[DFT-PBEsol] TaNbS2Se2 in No. 187 (remark: doubtful): DOS near EF (about ±0.4 eV) = 0.670 states/eV per atom
[DFT-PBEsol] (010) NiSi surface in No. 59, 6.5 Å film: vacuum work function = 4.90 eV [experiment: NiSi (Pnma): work function = 4.82 eV]
[DFT-PBEsol] (101) CuBi2 surface in No. 140, 4.4 Å film: vacuum work function = 3.82 eV
[DFT-r2SCAN] Sc7InN8 in No. 65: computed max. energy gap near EF = 0.644 eV, computed E_LUMO − E_HOMO = 0.644 eV